Computed values

C10H10BaO8S2 (C2/c) by r²SCAN and r²SCAN+rVV10 → ε_inf 2.89, ionic permittivity 2.78, refr. index 1.70, birefringence δ 0.115, reflectivity below the band gap 0.067, electronic dipole polarizability 29.6 Å³ per formula unit
Ag2F7InMg (Imma) by DFT (r2SCAN) (remark: has imaginary modes) → ε_inf 2.48, refr. index 1.58, birefringence δ 0.022, reflectivity below the band gap 0.050, electronic dipole polarizability 12.2 Å³ per formula unit, frequency of the highest polar LO mode 588 cm^-1
CeOCl (cerium oxychloride) (P4/nmm) by hybrid DFT (HSE06) → ε_inf 3.98, refr. index 1.99, birefringence δ 0.059, reflectivity below the band gap 0.110, electronic dipole polarizability 6.82 Å³ per formula unit
Ba4S3Se (Cmmm) by hybrid DFT (HSE06) → ε_inf 4.40, refr. index 2.10, birefringence δ 0.001, reflectivity below the band gap 0.125, electronic dipole polarizability 34.0 Å³ per formula unit
alpha-vanadium(IV) oxide sulfate by hybrid DFT (HSE06) → ε_inf 3.25, refr. index 1.80, birefringence δ 0.049, reflectivity below the band gap 0.082, electronic dipole polarizability 7.86 Å³ per formula unit; vs experimental value: VO(SO4) (phase not stated): refractive index 1.845 (at 589 nm, greatest principal value)
α-tin(II) pyrophosphate (P21/c) by hybrid DFT (HSE06) → ε_inf 3.26, refr. index 1.81, birefringence δ 0.036, reflectivity below the band gap 0.083, electronic dipole polarizability 17.5 Å³ per formula unit
CrO5P (Pnma) by hybrid DFT (HSE06) → ε_inf 3.54, refr. index 1.88, birefringence δ 0.172, reflectivity below the band gap 0.093, electronic dipole polarizability 9.18 Å³ per formula unit
imiterite (Ag2HgS2) (P21/c) by DFT (r2SCAN) → ε_inf 9.05, ionic permittivity 6.83, refr. index 3.01, birefringence δ 0.216, reflectivity below the band gap 0.251, electronic dipole polarizability 18.0 Å³ per formula unit